Mg2Zn2InNS4 [Pca21] was studied in derived from HSE06 and from an estimate of the branch point (r²SCAN), where its shifted branch-point energy relative to the conduction band minimum equals 0.39 eV. CaF2 (110) [Fm-3m] on top of Cu2GeSe3 (010) [Cc] was studied in r²SCAN+rVV10, where its separation work equals 0.628 J/m2, its shortest distance across the interface equals 1.89 Å and its interface dipole Δ equals -2.09 eV. Pt (111) [Fm-3m] on top of Li2Se (111) [Fm-3m] was studied in r²SCAN+rVV10, where its shortest distance across the interface equals 2.46 Å and its interface dipole Δ equals 3.07 eV. the interface of PbTiO3 with NaSbO3, strained to NaNbO3 (001) was studied in a dielectric-dependent hybrid+SOC, where its valence-band edge of PbTiO3 above that of NaSbO3 equals 2.09 eV, its calculated Eg(PbTiO3) equals 2.35 eV and its calculated Eg(NaSbO3) equals 3.48 eV. ZrTe [I41md, tetragonal] was studied in r2SCAN meta-GGA, where its shear modulus μ equals 56 GPa and its Young's modulus E equals 142 GPa. Within r2SCAN meta-GGA, InSbO4 [I41md, tetragonal] is found to have a calculated E_gap of 1.1 eV. Ru (10-10) [P63/mmc] on top of LiF (100) [Fm-3m] was studied in r²SCAN+rVV10 (remark: this method failed a lab check: work of separation), where its separation work equals 0.692 J/m2. Within r²SCAN+rVV10 with HSE06 band edges, CsHgF3 (110) [Pm-3m] deposited on ZrMo2O8 (001) [C2/c] is found to have a valence-band edge of CsHgF3 above that of ZrMo2O8 of 0.745 eV and a conduction-band edge of CsHgF3 above that of ZrMo2O8 of -1.25 eV.